r2SCAN gives a Ga atom (bonded to 6 O at 1.89 to 2.19 Å) (the higher in coupling of 2 such) in amorphous Ga-Zn oxide (Ga:Zn = 5:1) (defect-free, quenched sample 6) (remark: such values missed their lab check; a learned potential made the glass) a quadrupole coupling C_Q of ⁷¹Ga of 25.2 MHz and a field-gradient asymmetry η of 0.33.

r2SCAN gives a Ga atom (bonded to 4 O; 2.50 Å from the defect) at interstitial H (charge -1; as H on metal; nearest metals Zn at 1.7 Å, Zn at 1.7 Å, Ga at 2.5 Å, Ga at 3.1 Å and Ga at 3.3 Å) in amorphous gallium zinc oxide with an atomic Ga:Zn ratio of 2:1 (remark: such values missed their lab check; a learned potential made the glass; usually not the lowest form at this charge; includes a lasting rearrangement of the glass) a quadrupole coupling C_Q of ⁷¹Ga of -12.5 MHz and a field-gradient asymmetry η of 0.76.

r2SCAN predicts that a Ga atom (bonded to 4 O; 3.88 Å from the defect) (the higher in coupling of 2 such) at an O vacancy holding two H (charge +2; as one H on metal and a hydroxyl; the missing O was bonded to 3 Ga; nearest metals Ga at 2.0 Å, Ga at 2.1 Å, Ga at 2.3 Å, Ga at 2.8 Å and Ga at 3.1 Å) in amorphous indium gallium oxide with an atomic In:Ga ratio of 1:2 (remark: such values missed their lab check; a learned potential made the glass) has a quadrupole coupling C_Q of ⁷¹Ga of 11.1 MHz and a field-gradient asymmetry η of 0.70.